Simulation summary

crystal  symmetry  system  experimental value  theory  remark  result
TaTi3Cu3  #183  -  -  EAM (force field)  -  bulk modulus 115 GPa
La3CuAl3Si2  #189  -  -  vdW-DF-cx  -  calculated band gap 0.0 eV
Ge2Se3  #12  -  Ge2Se3 (amorphous): optical gap = 1.8 eV  rev-vdW-DF2  -  calculated band gap 0.0 eV
Ti2VO4  Fdd2  -  -  r²SCAN  doubtful  net moment 0.1 μB/atom
TiCo6Si6  #191  -  -  GGA-PBEsol  -  volume 11 Å³/atom
beta-trigermanium tetranitride  #176  Cu_Ge defect, 1 in every 18 substituted  -  r²SCAN  -  substitution energy 4.8 eV
manganese disulphide (MnS2)  -  neutral Vac_Mn defect in a sheet, 36-site supercell, μ_Mn at the Mn-rich limit  -  GGA-PBEsol  -  defect formation energy 4.2 eV
Ca4InSb  P4/mmm  neutral Sb-on-Ca antisite, 24-atom cell  -  HSE  -  density of states within about 0.4 eV of the Fermi level 0.316 states/eV per atom
Au4AgSn  -  (010) film, about 13 Å thick (on the ordered crystal's own axes), with Pd for the outermost Au  -  r²SCAN  -  density of states within about 0.2 eV of the Fermi level 0.335 states/eV per atom
stannite copper iron tin sulphide  -  Cd_Cu defect, 1 in every 8 substituted  -  r²SCAN  not the ground state  calculated gap between filled and empty levels 0.000 eV
Y3AsTe2  #164  -  -  r²SCAN  -  lattice constant a 4.249 Å; lattice constant c 10.65 Å
MgY2Te4  I41/amd  P substituting for Te, 1 in 16  -  HSE  doubtful: it includes the strain energy of another functional's geometry  substitution energy 2.2 eV